First-principles data

Formula & Space group & Case & Method & Remark & Result \\
\hline
4H-SiC & P63mc & Si(C)-Ge(Si), on the hexagonal site of Si and the quasi-cubic site of C, net spin 1 μB at charge +1 and 0 μB at charge 0 & HISS + one-dimensional multiphonon theory with HSE06 coupling & the same atoms are lower as another defect; the carrier changes its orbital on the way; from an extrapolated curve; near or past the s-wave limit, so it only shows fast capture; such values missed their lab check badly, and real capture can be far faster & σp (direct multiphonon, 300 K, q = 0) 3.3e-14 cm² \\
wurtzite GaN & P63mc & Ca on Ga's site next to Cd on Ga's site, net spin 0 μB at charge 0 and 1 μB at charge -1 & DD-r2SCAN + one-dimensional multiphonon theory with HSE06 coupling & the spin is unsure; may be a broken-symmetry spin state; from an extrapolated curve; near or past the s-wave limit, so it only shows fast capture; such values missed their lab check badly, and real capture can be far faster & σp (direct multiphonon, 300 K, q = -1) 3.8e-13 cm² \\